Compound & Space group & Case & lab value & Theory & Remark & Result \\
\hline
fcc copper(110) slab & - & 5.1 Å slab & Cu (Fm-3m): mean surface energy 1.65 J/m² (solid-vapour) & DFT-PBE & - & surface formation energy 2.0 J m-2 \\
cubic ordered In$_{0.75}$Ga$_{0.25}$Sb & P$\bar{4}$3m & - & - & SevenNet-l3i5 (machine-learned potential) & - & VRH shear modulus G 13.32 GPa; Young's modulus (Voigt–Reuss–Hill average) 35.50 GPa; highest zone-center phonon frequency of the computed cell 171.9 cm^-1; mixing energy relative to InSb and GaSb in the F$\bar{4}$3m structure -1.944 meV per atom; VRH Poisson's ratio 0.332; Vickers hardness (empirical model) 2.012 GPa \\
orthorhombic PbSnO$_2$ & Imma & - & - & DFT-PBE & - & a-axis length 5.565 Å; b-axis lattice constant 5.615 Å; lattice parameter c 10.64 Å; calculated density 7.148 g cm⁻³; avg. NN distance r$_{NN}$ 2.266 Å; shortest interatomic contact 2.231 Å \\
trigonal Mg$_3$ZnCd$_2$S$_3$Se$_3$ & P31m & - & - & SevenNet-0 (machine-learned potential) & - & VRH shear modulus G 17.67 GPa; Young's modulus (Voigt–Reuss–Hill average) 47.33 GPa; highest zone-center phonon frequency of the computed cell 284.4 cm^-1; mixing energy relative to MgZnSSe and MgCdSSe in the P3m1 structure -2.788 meV per atom; VRH Poisson's ratio 0.339; longitudinal sound velocity v$_l$ (polycrystalline) 4.374 km s⁻¹ \\
ZrZn$_{2}$Cu$_{4}$GeS$_{8}$ & Amm2, No. 38 & - & - & PET-MAD-S 1.6 (machine-learned potential) & - & E$_{form}$ -0.8 eV per atom \\
orthorhombic TaWMo$_2$Se$_8$ & Pmm2 & neutral tantalum antisite on the molybdenum site (site 2 of 2), supercell of 24 atoms & - & r2SCAN+rVV10 & doubtful & mean density of states in a window of roughly ±0.4 eV centred on E$_F$ 0.382 states/eV per atom \\
WTe2 & - & neutral W vacancy in a sheet, 36-atom cell, Te-rich & - & SevenNet-l3i5 (machine-learned potential) & - & formation energy E$_f$ 0.4 eV \\
MgCu$_2$ Laves phase & - & - & a = 7.03 Å (C15 (Cu2Mg type)) & DFT-PBE & - & a-axis length 7.050 Å \\